Simulation summary

Task: estimate the DFT (r2SCAN) result for the MgNbRu2 (100) surface [P4/mmm, tetragonal] (top layer a half-occupied layer of Ru, then MgNb).
Answer: directionally averaged tensile surface stress 0.6 N/m